First-principles data

| compound | symmetry | system | theory | Voronoi spin population of the atom [electrons] |
|---|---|---|---|---|
| beta-silicon nitride | #176 | osmium at the silicon position, charge +1, spin 1/2, about Cs symmetry, nucleus: Os with 4 N at 1.84 to 1.96 Å, part of the defect and with the most spin | PBEsol on HSE06 geometries | 0.508 |